DFT results

Task: estimate the r²SCANh result for monoclinic MnCu12Sr5Si6Se24 [C2, monoclinic] (remark: the magnetic order is undecided).
Answer: largest atom-resolved magnetic moment 4.41 Bohr magnetons and saturation magnetization 0.05 T

Q: What does r²SCAN+rVV10 give for monoclinic Ga3In7GdRbTe12 [C2, monoclinic] (remark: the magnetic order is undecided)?
A: The largest atom-resolved magnetic moment is 7.04 Bohr magnetons, the saturation magnetization is 0.11 T and the min(E_non-FM) − EFM is -1 meV per magnetic atom.

Q: What does r²SCAN+U give for Sc9W4O26 [C2/m] (remark: the magnetic order is undecided)?
A: The largest atom-resolved magnetic moment is 0.44 Bohr magnetons, the saturation magnetization is 0.03 T and the min(E_non-FM) − EFM is 0.0 meV per magnetic atom.

Task: estimate the DFT-PBEsol result for monoclinic Cu2Ni3 [C2/m, monoclinic] (remark: the magnetic order is undecided).
Answer: largest atom-resolved magnetic moment 0.63 Bohr magnetons, saturation magnetization 0.00 T, absolute value of the spin polarization at EF 0.00 % and min(E_non-FM) − EFM -2 meV per magnetic atom

Task: estimate the DFT-HSE06 result for rhombohedral IrBaF6 [R-3, rhombohedral] (remark: the magnetic order is undecided).
Answer: largest atom-resolved magnetic moment 0.53 Bohr magnetons, saturation magnetization 0.10 T and min(E_non-FM) − EFM 0.0 meV per magnetic atom

Task: estimate the DFT-r2SCAN result for NaCa14Ru(O2)16 [I4/mmm].
Answer: largest atom-resolved magnetic moment 3.32 Bohr magnetons and saturation magnetization 0.10 T

Q: What does DFT-r2SCAN give for Lu2MnCo5B2 [P4/mbm] (remark: the magnetic order is undecided)?
A: The largest atom-resolved magnetic moment is 3.55 Bohr magnetons, the saturation magnetization is 0.00 T, the absolute value of the spin polarization at EF is 0.00 % and the min(E_non-FM) − EFM is -11 meV per magnetic atom.

Q: What does DFT-r2SCAN give for cubic Ga2RhCo [Fm-3m, cubic]?
A: The largest atom-resolved magnetic moment is 1.20 Bohr magnetons, the saturation magnetization is 0.00 T, the absolute value of the spin polarization at EF is 0.00 % and the min(E_non-FM) − EFM is -104 meV per magnetic atom.

Task: estimate the DFT-r2SCAN result for tetragonal Pa3Y4As7 [I4/mmm, tetragonal] (remark: the magnetic order is undecided).
Answer: largest atom-resolved magnetic moment 0.47 Bohr magnetons, saturation magnetization 0.05 T, absolute value of the spin polarization at EF 3 % and min(E_non-FM) − EFM 1 meV per magnetic atom

Task: estimate the DFT-r2SCAN result for trigonal Ga8Mn9S20 [P3m1, trigonal] (remark: the magnetic order is undecided).
Answer: largest atom-resolved magnetic moment 4.30 Bohr magnetons, saturation magnetization 0.07 T and min(E_non-FM) − EFM -71 meV per magnetic atom

Q: What does r²SCAN+U give for tetragonal MoRh2O6 [P42/mnm, tetragonal]?
A: The largest atom-resolved magnetic moment is 0.68 Bohr magnetons, the saturation magnetization is 0.00 T and the absolute value of the spin polarization at EF is 67 %.

Q: What does r²SCAN+U give for CuAl3O6 [R-3] (remark: the magnetic order is undecided)?
A: The largest atom-resolved magnetic moment is 1.03 Bohr magnetons, the saturation magnetization is 0.27 T and the min(E_non-FM) − EFM is 0.0 meV per magnetic atom.

Task: estimate the r²SCAN+rVV10 result for monoclinic MoBi23Se30S6 [Cm, monoclinic] (remark: the magnetic order is undecided).
Answer: largest atom-resolved magnetic moment 1.99 Bohr magnetons, saturation magnetization 0.02 T and min(E_non-FM) − EFM 0.0 meV per magnetic atom

Q: What does DFT-r2SCAN give for CoNi8Cu6 [P-3m1] (remark: the magnetic order is undecided)?
A: The largest atom-resolved magnetic moment is 2.00 Bohr magnetons, the saturation magnetization is 0.54 T, the absolute value of the spin polarization at EF is 62 % and the min(E_non-FM) − EFM is 0.0 meV per magnetic atom.

Q: What does r²SCAN+rVV10 give for monoclinic Au3AgPt4Ni2 [C2/m, monoclinic] (remark: the magnetic order is undecided)?
A: The largest atom-resolved magnetic moment is 1.10 Bohr magnetons, the saturation magnetization is 0.00 T, the absolute value of the spin polarization at EF is 0.00 % and the min(E_non-FM) − EFM is -2 meV per magnetic atom.

Task: estimate the DFT-r2SCAN result for tetragonal VScMnO4 [P4122, tetragonal] (remark: the magnetic order is undecided).
Answer: largest atom-resolved magnetic moment 3.96 Bohr magnetons, saturation magnetization 0.44 T and min(E_non-FM) − EFM -38 meV per magnetic atom

Task: estimate the DFT-r2SCAN result for triclinic Cd10GdNaO8S4 [P1, triclinic] (remark: the magnetic order is undecided).
Answer: largest atom-resolved magnetic moment 6.83 Bohr magnetons, saturation magnetization 0.20 T and min(E_non-FM) − EFM 0.0 meV per magnetic atom

Q: What does r²SCAN+U give for Cr8PaSn7GeAs7O48 [Cmm2] (remark: the magnetic order is undecided)?
A: The largest atom-resolved magnetic moment is 2.45 Bohr magnetons, the saturation magnetization is 0.09 T and the min(E_non-FM) − EFM is -1 meV per magnetic atom.

Q: What does r²SCAN+U give for monoclinic Fe2Ba2GeO7 [Cc, monoclinic]?
A: The largest atom-resolved magnetic moment is 3.72 Bohr magnetons, the saturation magnetization is 0.00 T and the min(E_non-FM) − EFM is -126 meV per magnetic atom.

Task: estimate the revTPSS result for V2CrB6 [P6/mmm] (remark: the magnetic order is undecided).
Answer: largest atom-resolved magnetic moment 1.17 Bohr magnetons, saturation magnetization 0.17 T, absolute value of the spin polarization at EF 3 % and min(E_non-FM) − EFM -4 meV per magnetic atom

Task: estimate the r²SCAN+U result for Ni7Co2O10 [P-1].
Answer: largest atom-resolved magnetic moment 1.66 Bohr magnetons, saturation magnetization 0.00 T and min(E_non-FM) − EFM -71 meV per magnetic atom

Task: estimate the DFT-r2SCAN result for Co4Ni16OsPt19 [I4/m].
Answer: largest atom-resolved magnetic moment 2.24 Bohr magnetons, saturation magnetization 0.70 T, absolute value of the spin polarization at EF 57 % and min(E_non-FM) − EFM 36 meV per magnetic atom

Task: estimate the DFT-r2SCAN result for tetragonal Co8Hf6Sc3 [P4/m, tetragonal].
Answer: largest atom-resolved magnetic moment 1.37 Bohr magnetons, saturation magnetization 0.28 T, absolute value of the spin polarization at EF 59 % and min(E_non-FM) − EFM 24 meV per magnetic atom

Task: estimate the DFT-r2SCAN result for tetragonal Co7SrSi3 [P4/nmm, tetragonal] (remark: the magnetic order is undecided).
Answer: largest atom-resolved magnetic moment 1.91 Bohr magnetons, saturation magnetization 0.00 T, absolute value of the spin polarization at EF 0.00 % and min(E_non-FM) − EFM -2 meV per magnetic atom